DFT results

At the r2SCAN level, Hf4TaC4N (space group I4/m) shows a formation energy per atom of -1.2 eV per atom. At the r2SCAN level, SrLaCo₂N₂ (space group P4₂/nnm, no. 134) shows a max. atomic moment of 1.21 μB, a μ_0M_s of 0.00 T, an abs((N_↑ − N_↓)/(N_↑ + N_↓)) at EF of 0.00 % and a ferromagnetic stabilization energy relative to the lowest competing magnetic order of -47 meV per magnetic atom.